Relaxed structures from a DFT study of a neutral S atom on Ge's site in H-covered Ge(110)

They can include metastable forms and reference structures, such as a clean host or a free molecule. Learned potentials proposed many of the starting structures, and made any amorphous part.

A slab (Ge107H24S), relaxed in r2SCAN+rVV10 with the first 24 atoms held:
132
Lattice="12.0007 0 0 0 11.3144 0 0 0 32.5" pbc="T T F"
H 0 0.889 6
H 4 0.889 6
H 8.001 0.889 6
H 2 3.354 6
H 6 3.354 6
H 10.001 3.354 6
H 0 6.546 6
H 4 6.546 6
H 8.001 6.546 6
H 2 9.011 6
H 6 9.011 6
H 10.001 9.011 6
Ge 0 0 7.257
Ge 4 0 7.257
Ge 8.001 0 7.257
Ge 2 4.243 7.257
Ge 6 4.243 7.257
Ge 10.001 4.243 7.257
Ge 0 5.657 7.257
Ge 4 5.657 7.257
Ge 8.001 5.657 7.257
Ge 2 9.9 7.257
Ge 6 9.9 7.257
Ge 10.001 9.9 7.257
Ge 0 1.415 9.238
Ge 4 1.416 9.237
Ge 8.001 1.415 9.238
Ge 2 2.827 9.237
Ge 6.001 2.827 9.237
Ge 10.001 2.827 9.237
Ge 0 7.073 9.238
Ge 4 7.073 9.236
Ge 8.001 7.073 9.238
Ge 2 8.484 9.237
Ge 6.001 8.484 9.237
Ge 10.001 8.485 9.238
Ge 0 0 11.231
Ge 4 -0.001 11.229
Ge 8.001 0 11.231
Ge 2 4.243 11.229
Ge 6 4.243 11.229
Ge 10.001 4.243 11.231
Ge 0 5.658 11.232
Ge 4 5.658 11.229
Ge 8.001 5.658 11.232
Ge 2 9.899 11.23
Ge 6.001 9.899 11.23
Ge 10.001 9.899 11.232
Ge -0.001 1.414 13.23
Ge 4 1.413 13.226
Ge 8.001 1.414 13.229
Ge 2 2.829 13.226
Ge 6.001 2.829 13.226
Ge 10.001 2.829 13.228
Ge 0 7.07 13.232
Ge 4 7.069 13.229
Ge 8.001 7.07 13.232
Ge 2 8.485 13.229
Ge 6 8.485 13.229
Ge 10.001 8.486 13.232
Ge 0 0.001 15.23
Ge 8.001 0.001 15.229
Ge 2.001 4.244 15.224
Ge 5.999 4.244 15.223
Ge 10.001 4.24 15.23
Ge 4 5.661 15.232
Ge 8.002 5.657 15.233
Ge 11.999 5.657 15.233
Ge 1.997 9.899 15.228
Ge 6.003 9.899 15.227
Ge 10.001 9.9 15.233
Ge 4 11.311 15.223
Ge 0.001 1.411 17.234
Ge 4 1.415 17.218
Ge 7.999 1.411 17.233
Ge 2.001 2.83 17.222
Ge 5.999 2.83 17.222
Ge 10.001 2.826 17.23
Ge 0.002 7.07 17.235
Ge 4 7.068 17.235
Ge 7.998 7.07 17.235
Ge 2.002 8.485 17.224
Ge 5.998 8.485 17.224
Ge 10.001 8.485 17.234
Ge 2.04 4.284 19.191
Ge 5.961 4.284 19.191
Ge 10.001 4.251 19.222
Ge 0.007 5.655 19.239
Ge 7.994 5.655 19.239
Ge 2.004 9.868 19.242
Ge 5.997 9.868 19.241
Ge 10.001 9.894 19.244
Ge 0.011 11.302 19.23
Ge 4 11.281 19.188
Ge 7.989 11.302 19.23
Ge 4 5.755 19.298
Ge 2.042 2.795 21.13
Ge 5.959 2.795 21.129
Ge 4.001 1.343 21.2
Ge 0 1.417 21.228
Ge 8.001 1.417 21.227
Ge 10 2.838 21.216
Ge 0.049 7.106 21.213
Ge 7.951 7.106 21.213
Ge 2.121 8.422 21.216
Ge 5.88 8.422 21.216
Ge 10 8.463 21.239
Ge 4.001 6.83 21.526
Ge 1.902 4.042 23.213
Ge 6.09 4.047 23.211
Ge 9.999 4.271 23.193
Ge 0.043 5.674 23.193
Ge 7.953 5.674 23.193
Ge 2.003 9.887 23.167
Ge 5.998 9.887 23.167
Ge 10.001 9.922 23.189
Ge 0.014 11.288 23.193
Ge 4 11.277 23.204
Ge 7.986 11.289 23.192
S 3.995 4.89 24.079
H 4 0.907 24.426
H 1.704 3.07 24.4
H 6.289 3.074 24.397
H 2.001 9.023 24.446
H 6.001 9.023 24.445
H 0.008 0.856 24.458
H 7.993 0.857 24.457
H 9.999 3.385 24.456
H 0.088 6.5 24.493
H 7.911 6.5 24.493
H 10 9.044 24.458
H 3.995 3.955 25.075

A slab (Ge107H24S), relaxed in r2SCAN+rVV10 with the first 24 atoms held:
132
Lattice="12.0007 0 0 0 11.3144 0 0 0 32.5" pbc="T T F"
H 0 0.889 6
H 4 0.889 6
H 8.001 0.889 6
H 2 3.354 6
H 6 3.354 6
H 10.001 3.354 6
H 0 6.546 6
H 4 6.546 6
H 8.001 6.546 6
H 2 9.011 6
H 6 9.011 6
H 10.001 9.011 6
Ge 0 0 7.257
Ge 4 0 7.257
Ge 8.001 0 7.257
Ge 2 4.243 7.257
Ge 6 4.243 7.257
Ge 10.001 4.243 7.257
Ge 0 5.657 7.257
Ge 4 5.657 7.257
Ge 8.001 5.657 7.257
Ge 2 9.9 7.257
Ge 6 9.9 7.257
Ge 10.001 9.9 7.257
Ge 0 1.415 9.238
Ge 3.999 1.415 9.237
Ge 8 1.416 9.236
Ge 2.001 2.827 9.236
Ge 6 2.827 9.236
Ge 10.001 2.827 9.237
Ge 0 7.073 9.237
Ge 3.999 7.073 9.239
Ge 8 7.073 9.236
Ge 2 8.486 9.24
Ge 6 8.484 9.236
Ge 10.001 8.485 9.237
Ge 0.001 0.001 11.232
Ge 3.998 0.001 11.231
Ge 8 0.001 11.229
Ge 2.001 4.242 11.229
Ge 6 4.243 11.227
Ge 10 4.243 11.23
Ge 0.001 5.655 11.228
Ge 3.999 5.657 11.235
Ge 8 5.658 11.229
Ge 1.999 9.897 11.238
Ge 5.998 9.902 11.228
Ge 10.001 9.901 11.23
Ge -0.001 1.415 13.23
Ge 3.998 1.413 13.23
Ge 8.001 1.416 13.227
Ge 1.999 2.83 13.228
Ge 5.997 2.831 13.224
Ge 10 2.831 13.229
Ge 0.002 7.064 13.227
Ge 4 7.072 13.236
Ge 7.999 7.075 13.225
Ge 1.997 8.485 13.242
Ge 5.998 8.489 13.224
Ge 10.007 8.481 13.222
Ge 0.004 0.007 15.233
Ge 3.988 -0.001 15.229
Ge 1.993 4.249 15.225
Ge 5.999 4.24 15.226
Ge 9.993 4.246 15.227
Ge 3.995 5.657 15.242
Ge 7.996 5.661 15.222
Ge 11.994 5.662 15.234
Ge 1.995 9.893 15.249
Ge 5.996 9.908 15.219
Ge 10.015 9.889 15.221
Ge 8.017 11.294 15.209
Ge 0 1.427 17.232
Ge 3.994 1.406 17.232
Ge 8.025 1.371 17.21
Ge 2.005 2.846 17.226
Ge 6.03 2.763 17.178
Ge 10.001 2.833 17.226
Ge 0.004 7.072 17.235
Ge 3.979 7.122 17.225
Ge 8.009 7.073 17.221
Ge 6.009 8.485 17.209
Ge 10.007 8.492 17.231
Ge 1.972 8.532 17.29
Ge 4.05 5.519 19.082
Ge 11.997 0.017 19.227
Ge 6.068 4.153 19.169
Ge 1.949 4.255 19.246
Ge 10.008 4.252 19.224
Ge 8.009 5.657 19.214
Ge 5.94 9.902 19.196
Ge 10 9.911 19.227
Ge 3.926 11.304 19.228
Ge 7.983 11.291 19.229
Ge 11.982 5.715 19.272
Ge 1.945 9.862 19.358
S 4.859 6.465 21.088
Ge 3.997 1.4 21.228
Ge 7.988 1.392 21.223
Ge 11.966 1.427 21.225
Ge 1.995 2.812 21.213
Ge 6 2.809 21.219
Ge 9.982 2.839 21.219
Ge 8.096 7.069 21.214
Ge 0.094 7.206 21.219
Ge 6.113 8.485 21.195
Ge 10.051 8.514 21.224
Ge 2.254 8.377 21.3
Ge 2.005 4.364 23.09
Ge 4.112 5.61 23.09
Ge 11.997 5.726 23.147
Ge 11.923 0.065 23.238
Ge 6.092 4.203 23.228
Ge 10.047 4.27 23.19
Ge 8.049 5.649 23.197
Ge 1.859 9.927 23.168
Ge 5.854 9.875 23.187
Ge 9.963 9.936 23.199
Ge 7.909 11.232 23.167
Ge 3.875 11.297 23.209
H 4.108 6.876 23.966
H 7.832 0.801 24.429
H 2.201 3.578 24.405
H 5.917 8.965 24.43
H 9.977 9.027 24.444
H 4.017 0.887 24.45
H 11.836 1.011 24.454
H 6.092 3.3 24.477
H 10.057 3.386 24.451
H 0.02 6.538 24.456
H 8.023 6.545 24.45
H 1.892 9.143 24.501

A slab (Ge107H24S), relaxed in r2SCAN+rVV10 with the first 24 atoms held:
132
Lattice="12.0007 0 0 0 11.3144 0 0 0 32.5" pbc="T T F"
H 0 0.889 6
H 4 0.889 6
H 8.001 0.889 6
H 2 3.354 6
H 6 3.354 6
H 10.001 3.354 6
H 0 6.546 6
H 4 6.546 6
H 8.001 6.546 6
H 2 9.011 6
H 6 9.011 6
H 10.001 9.011 6
Ge 0 0 7.257
Ge 4 0 7.257
Ge 8.001 0 7.257
Ge 2 4.243 7.257
Ge 6 4.243 7.257
Ge 10.001 4.243 7.257
Ge 0 5.657 7.257
Ge 4 5.657 7.257
Ge 8.001 5.657 7.257
Ge 2 9.9 7.257
Ge 6 9.9 7.257
Ge 10.001 9.9 7.257
Ge 0 1.415 9.238
Ge 4 1.417 9.237
Ge 8.001 1.415 9.238
Ge 1.999 2.828 9.24
Ge 6.001 2.828 9.24
Ge 10.001 2.827 9.237
Ge 0 7.073 9.237
Ge 4 7.072 9.236
Ge 8.001 7.073 9.237
Ge 2 8.483 9.234
Ge 6.001 8.483 9.234
Ge 10.001 8.485 9.238
Ge 0 0 11.232
Ge 4 -0.001 11.229
Ge 8 0 11.232
Ge 1.999 4.243 11.236
Ge 6.002 4.243 11.236
Ge 10.001 4.243 11.23
Ge 4 5.656 11.228
Ge 8.002 5.659 11.231
Ge 11.999 5.659 11.231
Ge 2 9.899 11.225
Ge 6.001 9.899 11.225
Ge 10.001 9.899 11.233
Ge 4 1.414 13.227
Ge 8.002 1.414 13.23
Ge 11.999 1.414 13.23
Ge 2 2.828 13.236
Ge 6.001 2.828 13.235
Ge 10.001 2.829 13.228
Ge 4 7.071 13.223
Ge 8.005 7.07 13.231
Ge 11.997 7.07 13.231
Ge 1.998 8.483 13.219
Ge 6.003 8.483 13.219
Ge 10.001 8.494 13.237
Ge 0.004 0.012 15.237
Ge 4 0.001 15.226
Ge 7.997 0.012 15.237
Ge 1.996 4.237 15.241
Ge 6.005 4.237 15.241
Ge 10.001 4.227 15.236
Ge 4 5.644 15.216
Ge 8.005 5.651 15.228
Ge 11.996 5.651 15.228
Ge 1.996 9.906 15.208
Ge 6.005 9.906 15.208
Ge 10.001 9.909 15.241
Ge 4 1.415 17.226
Ge 10.001 2.81 17.24
Ge 4 7.106 17.179
Ge 8.009 7.056 17.23
Ge 11.992 7.056 17.23
Ge 1.983 8.485 17.194
Ge 6.018 8.485 17.194
Ge 10.001 8.485 17.234
Ge 0.013 1.411 17.253
Ge 7.987 1.411 17.252
Ge 2.017 2.847 17.262
Ge 5.984 2.847 17.262
Ge 4 0.017 19.23
Ge 8.014 5.629 19.22
Ge 11.987 5.629 19.22
Ge 4 5.686 19.166
Ge 2.015 9.906 19.175
Ge 5.986 9.906 19.175
Ge 10.001 9.878 19.247
Ge 1.998 4.243 19.299
Ge 6.003 4.242 19.299
Ge 10.001 4.194 19.251
Ge 8.003 11.309 19.258
Ge 11.999 11.309 19.258
S 4.001 7.097 21.086
Ge 2.004 8.456 21.142
Ge 5.997 8.456 21.142
Ge 0.035 1.424 21.246
Ge 4 1.427 21.224
Ge 7.966 1.424 21.246
Ge 10.001 8.433 21.228
Ge 10.001 2.799 21.269
Ge 2.024 2.872 21.332
Ge 5.976 2.872 21.332
Ge 0.018 6.969 21.251
Ge 7.983 6.97 21.251
Ge 10.001 4.272 23.21
Ge 0.079 5.548 23.237
Ge 7.922 5.548 23.237
Ge 2.052 9.829 23.164
Ge 5.948 9.829 23.164
Ge 10.001 9.869 23.187
Ge 0.029 11.215 23.155
Ge 7.972 11.215 23.155
Ge 4 11.273 23.17
Ge 2.108 4.172 23.418
Ge 5.893 4.172 23.418
Ge 4 5.584 24.274
H 1.587 3.072 24.382
H 6.413 3.072 24.382
H 10.001 3.342 24.44
H 8.016 6.546 24.412
H 11.985 6.546 24.412
H 2.052 8.9 24.388
H 5.948 8.9 24.388
H 10.001 8.987 24.448
H 0.106 0.718 24.457
H 7.894 0.717 24.458
H 4 0.809 24.452
H 4 4.647 25.56

A slab (Ge107H24S), relaxed in r2SCAN+rVV10 with the first 24 atoms held:
132
Lattice="12.0007 0 0 0 11.3144 0 0 0 32.5" pbc="T T F"
H 0 0.889 6
H 4 0.889 6
H 8.001 0.889 6
H 2 3.354 6
H 6 3.354 6
H 10.001 3.354 6
H 0 6.546 6
H 4 6.546 6
H 8.001 6.546 6
H 2 9.011 6
H 6 9.011 6
H 10.001 9.011 6
Ge 0 0 7.257
Ge 4 0 7.257
Ge 8.001 0 7.257
Ge 2 4.243 7.257
Ge 6 4.243 7.257
Ge 10.001 4.243 7.257
Ge 0 5.657 7.257
Ge 4 5.657 7.257
Ge 8.001 5.657 7.257
Ge 2 9.9 7.257
Ge 6 9.9 7.257
Ge 10.001 9.9 7.257
Ge 0 1.415 9.237
Ge 4 1.415 9.237
Ge 8 1.414 9.237
Ge 2 2.826 9.237
Ge 6 2.825 9.237
Ge 10 2.827 9.236
Ge 0.001 7.075 9.236
Ge 4 7.072 9.237
Ge 7.999 7.075 9.236
Ge 2.001 8.486 9.237
Ge 5.999 8.486 9.237
Ge 10.001 8.486 9.238
Ge 0 0.002 11.233
Ge 4 0.001 11.232
Ge 8.001 0.001 11.233
Ge 2.002 4.241 11.23
Ge 5.999 4.241 11.23
Ge 10.001 4.25 11.224
Ge 0.004 5.657 11.226
Ge 4.001 5.657 11.231
Ge 7.996 5.657 11.226
Ge 2 9.9 11.232
Ge 6 9.9 11.233
Ge 10.001 9.9 11.232
Ge 4 1.415 13.232
Ge 8.006 1.421 13.228
Ge 11.996 1.422 13.228
Ge 2.001 2.831 13.233
Ge 6 2.831 13.233
Ge 10.001 2.84 13.221
Ge 0.003 7.068 13.224
Ge 4.001 7.069 13.237
Ge 7.998 7.068 13.225
Ge 2.002 8.485 13.231
Ge 5.999 8.485 13.232
Ge 10.001 8.477 13.224
Ge 8.012 0.004 15.223
Ge 11.99 0.005 15.223
Ge 1.998 4.244 15.237
Ge 6.004 4.244 15.237
Ge 10.001 4.242 15.229
Ge 0 5.658 15.226
Ge 4.001 5.657 15.244
Ge 8.003 5.658 15.226
Ge 1.993 9.909 15.22
Ge 6.009 9.909 15.221
Ge 10.001 9.891 15.222
Ge 4.001 11.313 15.23
Ge 4.002 1.413 17.23
Ge 8.008 1.414 17.231
Ge 11.996 1.414 17.23
Ge 2 2.826 17.234
Ge 6.004 2.825 17.233
Ge 10.002 2.832 17.231
Ge -0.001 7.064 17.229
Ge 8.004 7.063 17.23
Ge 4.001 7.157 17.171
Ge 1.98 8.506 17.223
Ge 6.023 8.505 17.224
Ge 10.002 8.483 17.228
Ge 4.002 0.002 19.229
Ge 8.012 0.006 19.235
Ge 11.993 0.007 19.234
Ge 1.929 4.191 19.249
Ge 6.075 4.189 19.248
Ge 10.003 4.231 19.235
Ge 8.008 5.65 19.231
Ge 11.996 5.651 19.231
Ge 1.995 9.912 19.223
Ge 6.009 9.911 19.224
Ge 10.002 9.893 19.23
S 4.001 5.722 19.265
Ge 4.002 1.405 21.23
Ge 1.989 2.802 21.241
Ge 6.016 2.801 21.241
Ge 10.002 2.821 21.237
Ge 8.007 7.06 21.224
Ge 11.997 7.06 21.225
Ge 1.98 8.493 21.211
Ge 6.023 8.492 21.211
Ge 10.002 8.478 21.226
Ge 8.017 1.388 21.252
Ge 11.988 1.389 21.251
Ge 4.001 7.132 21.266
Ge 1.993 4.25 23.196
Ge 6.011 4.249 23.195
Ge 10.002 4.255 23.209
Ge 0 5.642 23.205
Ge 4.002 5.617 23.174
Ge 8.004 5.641 23.205
Ge 2.003 9.901 23.201
Ge 6.002 9.9 23.201
Ge 10.003 9.863 23.229
Ge 4.003 11.283 23.198
Ge 8.017 11.266 23.226
Ge 11.988 11.267 23.225
H 4.002 6.524 24.421
H 2.02 8.984 24.439
H 5.985 8.983 24.44
H 8.018 0.846 24.482
H 11.987 0.847 24.481
H 4.003 0.859 24.455
H 2.014 3.37 24.46
H 5.99 3.37 24.46
H 10.002 3.368 24.469
H 0.01 6.539 24.457
H 7.994 6.538 24.458
H 10.004 8.94 24.465

A slab (Ge107H24S), relaxed in r2SCAN+rVV10 with the first 24 atoms held:
132
Lattice="12.0007 0 0 0 11.3144 0 0 0 32.5" pbc="T T F"
H 0 0.889 6
H 4 0.889 6
H 8.001 0.889 6
H 2 3.354 6
H 6 3.354 6
H 10.001 3.354 6
H 0 6.546 6
H 4 6.546 6
H 8.001 6.546 6
H 2 9.011 6
H 6 9.011 6
H 10.001 9.011 6
Ge 0 0 7.257
Ge 4 0 7.257
Ge 8.001 0 7.257
Ge 2 4.243 7.257
Ge 6 4.243 7.257
Ge 10.001 4.243 7.257
Ge 0 5.657 7.257
Ge 4 5.657 7.257
Ge 8.001 5.657 7.257
Ge 2 9.9 7.257
Ge 6 9.9 7.257
Ge 10.001 9.9 7.257
Ge 4 1.415 9.238
Ge 8.003 1.416 9.236
Ge 11.999 1.416 9.236
Ge 1.999 2.824 9.234
Ge 6.001 2.824 9.234
Ge 10.001 2.83 9.239
Ge -0.001 7.071 9.24
Ge 4 7.079 9.224
Ge 8.001 7.071 9.24
Ge 1.998 8.487 9.243
Ge 6.002 8.487 9.243
Ge 10.001 8.485 9.238
Ge 4 0.005 11.236
Ge 8.003 0.004 11.231
Ge 11.998 0.004 11.231
Ge 2 4.24 11.225
Ge 6.001 4.24 11.225
Ge 10.001 4.236 11.241
Ge 0 5.654 11.234
Ge 4 5.653 11.198
Ge 8 5.654 11.234
Ge 1.998 9.907 11.239
Ge 6.003 9.907 11.239
Ge 10.001 9.9 11.232
Ge 0.004 1.405 13.237
Ge 4 1.417 13.237
Ge 7.996 1.405 13.237
Ge 1.996 2.832 13.227
Ge 6.004 2.831 13.227
Ge 10.001 2.823 13.246
Ge 0.003 7.072 13.231
Ge 4 7.083 13.171
Ge 7.997 7.071 13.231
Ge 2 8.492 13.239
Ge 6.001 8.492 13.239
Ge 10.001 8.478 13.225
Ge 4 5.66 15.143
Ge 4 0.008 15.244
Ge 1.994 4.251 15.222
Ge 6.007 4.251 15.222
Ge 10.001 4.251 15.24
Ge 8.003 5.672 15.239
Ge 11.998 5.672 15.239
Ge 10.001 9.885 15.223
Ge 8.004 11.292 15.231
Ge 11.998 11.292 15.231
Ge 2.02 9.883 15.267
Ge 5.981 9.883 15.267
Ge 4 7.095 17.122
Ge 4 1.422 17.243
Ge 8.028 1.392 17.224
Ge 11.973 1.392 17.224
Ge 1.966 2.792 17.19
Ge 6.035 2.792 17.19
Ge 10.001 2.852 17.247
Ge 8.013 7.103 17.235
Ge 11.988 7.103 17.235
Ge 1.986 8.507 17.324
Ge 6.015 8.507 17.324
Ge 10.001 8.535 17.261
S 4 5.092 18.384
Ge 4 0.022 19.247
Ge 1.931 4.211 19.184
Ge 6.07 4.211 19.184
Ge 10.001 4.301 19.244
Ge 0.015 0.033 19.255
Ge 7.985 0.033 19.254
Ge 0.009 5.772 19.278
Ge 7.992 5.772 19.278
Ge 2.006 9.914 19.342
Ge 5.995 9.914 19.342
Ge 10.001 9.947 19.275
Ge 4 6.948 21.095
Ge 0.024 1.525 21.201
Ge 4 1.454 21.233
Ge 7.976 1.525 21.201
Ge 10.001 2.9 21.23
Ge 2.059 2.937 21.276
Ge 5.942 2.936 21.276
Ge 0.043 7.181 21.296
Ge 7.957 7.181 21.296
Ge 10.001 8.541 21.272
Ge 2.11 8.517 21.36
Ge 5.89 8.517 21.36
Ge 0.005 0.132 23.203
Ge 7.995 0.132 23.203
Ge 10.001 4.313 23.211
Ge 0.006 5.684 23.221
Ge 7.994 5.684 23.221
Ge 10.001 10.063 23.184
Ge 4 0.089 23.252
Ge 2.055 4.367 23.26
Ge 5.945 4.367 23.26
Ge 4 5.841 23.295
Ge 1.983 10.04 23.258
Ge 6.017 10.041 23.259
H 4 1.06 24.449
H 8.059 1.063 24.429
H 11.942 1.063 24.429
H 10.001 3.389 24.443
H 1.991 3.389 24.45
H 6.009 3.389 24.45
H 8.024 6.575 24.48
H 11.977 6.575 24.479
H 10 9.213 24.47
H 1.959 9.201 24.55
H 6.042 9.201 24.551
H 4 6.525 24.681

A slab (Ge107H24S), relaxed in r2SCAN+rVV10 with the first 24 atoms held:
132
Lattice="12.0007 0 0 0 11.3144 0 0 0 32.5" pbc="T T F"
H 0 0.889 6
H 4 0.889 6
H 8.001 0.889 6
H 2 3.354 6
H 6 3.354 6
H 10.001 3.354 6
H 0 6.546 6
H 4 6.546 6
H 8.001 6.546 6
H 2 9.011 6
H 6 9.011 6
H 10.001 9.011 6
Ge 0 0 7.257
Ge 4 0 7.257
Ge 8.001 0 7.257
Ge 2 4.243 7.257
Ge 6 4.243 7.257
Ge 10.001 4.243 7.257
Ge 0 5.657 7.257
Ge 4 5.657 7.257
Ge 8.001 5.657 7.257
Ge 2 9.9 7.257
Ge 6 9.9 7.257
Ge 10.001 9.9 7.257
Ge 0 1.414 9.239
Ge 4 1.415 9.239
Ge 8.001 1.414 9.239
Ge 2 2.828 9.239
Ge 6 2.828 9.239
Ge 10.001 2.828 9.238
Ge 0.003 7.073 9.235
Ge 4 7.073 9.237
Ge 7.997 7.073 9.235
Ge 2.002 8.486 9.237
Ge 5.999 8.486 9.237
Ge 10.001 8.48 9.234
Ge 4 0 11.234
Ge 2.001 4.243 11.235
Ge 5.999 4.242 11.235
Ge 10.001 4.25 11.228
Ge 0.002 5.659 11.228
Ge 4 5.657 11.237
Ge 7.998 5.659 11.228
Ge 2 9.899 11.233
Ge 6.001 9.899 11.233
Ge 10.001 9.891 11.226
Ge 8.005 11.31 11.23
Ge 11.996 11.31 11.23
Ge 4 1.415 13.232
Ge 8.01 1.41 13.226
Ge 11.991 1.41 13.226
Ge 1.995 2.822 13.227
Ge 6.005 2.822 13.227
Ge 10 2.835 13.223
Ge 4 7.076 13.237
Ge 8.003 7.068 13.229
Ge 11.999 7.068 13.229
Ge 1.995 8.484 13.233
Ge 6.005 8.484 13.233
Ge 10.001 8.485 13.231
Ge 4 0 15.232
Ge 1.982 4.226 15.233
Ge 6.018 4.226 15.233
Ge 10.001 4.238 15.233
Ge 4 5.586 15.171
Ge 8.004 5.659 15.231
Ge 11.998 5.659 15.231
Ge 1.998 9.902 15.229
Ge 6.002 9.902 15.229
Ge 10.001 9.892 15.235
Ge 8.006 11.312 15.231
Ge 11.995 11.312 15.231
Ge 4 1.409 17.233
Ge 8.006 1.403 17.236
Ge 11.995 1.403 17.236
Ge 1.996 2.816 17.233
Ge 6.005 2.816 17.233
Ge 10 2.827 17.237
S 4 7.012 17.249
Ge 8.006 7.065 17.235
Ge 11.996 7.065 17.235
Ge 1.931 8.528 17.237
Ge 6.07 8.528 17.237
Ge 10.001 8.484 17.235
Ge 4 0.003 19.234
Ge 8.008 0.006 19.246
Ge 11.993 0.006 19.245
Ge 1.982 4.226 19.232
Ge 6.018 4.225 19.232
Ge 10 4.236 19.242
Ge 8.004 5.658 19.237
Ge 11.997 5.658 19.237
Ge 1.995 9.909 19.238
Ge 6.006 9.909 19.238
Ge 10.001 9.896 19.235
Ge 4 5.59 19.294
Ge 4 1.419 21.23
Ge 8.012 1.418 21.247
Ge 11.989 1.418 21.247
Ge 1.996 2.825 21.236
Ge 6.004 2.825 21.236
Ge 4 7.086 21.224
Ge 8.003 7.071 21.233
Ge 11.999 7.071 21.233
Ge 1.993 8.489 21.226
Ge 6.007 8.489 21.226
Ge 10.001 8.486 21.232
Ge 10.001 2.845 21.256
Ge 2.002 4.266 23.2
Ge 5.999 4.266 23.2
Ge 10.001 4.28 23.225
Ge 0.005 5.654 23.213
Ge 4 5.651 23.199
Ge 7.996 5.654 23.213
Ge 2.001 9.915 23.202
Ge 6 9.915 23.202
Ge 10 9.902 23.215
Ge 4 11.299 23.199
Ge 8.004 11.292 23.215
Ge 11.997 11.292 23.214
H 0.002 0.864 24.475
H 4 0.879 24.455
H 7.999 0.864 24.476
H 2.009 3.372 24.455
H 5.992 3.372 24.455
H 10.001 3.386 24.48
H 0.023 6.558 24.461
H 4 6.551 24.452
H 7.979 6.558 24.462
H 2.01 9.013 24.452
H 5.991 9.014 24.452
H 10.001 9.001 24.466

A slab (Ge107H24S), relaxed in r2SCAN+rVV10 with the first 24 atoms held:
132
Lattice="12.0007 0 0 0 11.3144 0 0 0 32.5" pbc="T T F"
H 0 0.889 6
H 4 0.889 6
H 8.001 0.889 6
H 2 3.354 6
H 6 3.354 6
H 10.001 3.354 6
H 0 6.546 6
H 4 6.546 6
H 8.001 6.546 6
H 2 9.011 6
H 6 9.011 6
H 10.001 9.011 6
Ge 0 0 7.257
Ge 4 0 7.257
Ge 8.001 0 7.257
Ge 2 4.243 7.257
Ge 6 4.243 7.257
Ge 10.001 4.243 7.257
Ge 0 5.657 7.257
Ge 4 5.657 7.257
Ge 8.001 5.657 7.257
Ge 2 9.9 7.257
Ge 6 9.9 7.257
Ge 10.001 9.9 7.257
Ge 4 1.416 9.239
Ge 8.007 1.415 9.235
Ge 11.995 1.415 9.235
Ge 1.998 2.824 9.235
Ge 6.002 2.824 9.235
Ge 10.001 2.831 9.234
Ge 4 7.08 9.238
Ge 8.003 7.07 9.238
Ge 11.998 7.07 9.238
Ge 1.994 8.483 9.239
Ge 6.006 8.484 9.239
Ge 10.001 8.485 9.239
Ge 4 -0.001 11.233
Ge 8.006 -0.001 11.231
Ge 11.995 -0.001 11.231
Ge 1.983 4.227 11.237
Ge 6.018 4.227 11.237
Ge 10 4.237 11.235
Ge 4 5.59 11.171
Ge 8.004 5.658 11.234
Ge 11.997 5.658 11.234
Ge 1.997 9.903 11.228
Ge 6.003 9.903 11.228
Ge 10.001 9.893 11.236
Ge 4 1.407 13.234
Ge 8.005 1.401 13.236
Ge 11.996 1.402 13.236
Ge 1.996 2.815 13.236
Ge 6.004 2.815 13.235
Ge 10 2.825 13.237
S 4 7.013 13.215
Ge 8.005 7.065 13.236
Ge 11.996 7.064 13.236
Ge 1.931 8.526 13.231
Ge 6.07 8.525 13.231
Ge 10 8.482 13.235
Ge 1.983 4.223 15.237
Ge 6.018 4.223 15.237
Ge 10.001 4.236 15.24
Ge 8.003 5.656 15.239
Ge 11.998 5.656 15.239
Ge 1.997 9.901 15.238
Ge 6.003 9.901 15.239
Ge 10 9.893 15.236
Ge 4 11.313 15.236
Ge 8.006 11.313 15.243
Ge 11.995 11.312 15.242
Ge 4 5.583 15.297
Ge 4 1.413 17.235
Ge 8.011 1.41 17.245
Ge 11.99 1.41 17.246
Ge 1.995 2.821 17.242
Ge 6.005 2.821 17.242
Ge 4 7.075 17.23
Ge 8.003 7.067 17.241
Ge 11.999 7.067 17.241
Ge 1.995 8.483 17.234
Ge 6.005 8.484 17.234
Ge 10.001 8.485 17.239
Ge 10.001 2.837 17.251
Ge 2.001 4.243 19.234
Ge 5.999 4.243 19.233
Ge 10 4.252 19.244
Ge 0.002 5.661 19.243
Ge 4 5.659 19.234
Ge 7.998 5.661 19.243
Ge 2 9.896 19.236
Ge 6.001 9.896 19.236
Ge 10 9.888 19.246
Ge 4 11.312 19.233
Ge 8.005 11.308 19.241
Ge 11.996 11.308 19.241
Ge 0 1.413 21.233
Ge 4 1.414 21.228
Ge 8.001 1.413 21.233
Ge 2 2.827 21.229
Ge 6 2.827 21.229
Ge 10 2.828 21.233
Ge 0.004 7.071 21.24
Ge 4 7.073 21.239
Ge 7.996 7.071 21.24
Ge 2.001 8.488 21.237
Ge 5.999 8.488 21.237
Ge 10 8.478 21.242
Ge 2.002 4.252 23.205
Ge 5.998 4.252 23.206
Ge 10 4.255 23.208
Ge 0.002 5.636 23.209
Ge 4 5.639 23.212
Ge 7.998 5.636 23.209
Ge 2.001 9.921 23.207
Ge 6 9.921 23.207
Ge 10 9.916 23.21
Ge -0.001 11.302 23.209
Ge 4 11.305 23.204
Ge 8.001 11.302 23.209
H 4 0.892 24.454
H 8.004 0.883 24.463
H 11.997 0.883 24.464
H 2.002 3.351 24.456
H 5.998 3.351 24.456
H 10 3.36 24.463
H 0.004 6.53 24.464
H 4 6.524 24.473
H 7.996 6.53 24.464
H 2.004 9.024 24.46
H 5.996 9.024 24.46
H 10.001 9.025 24.467
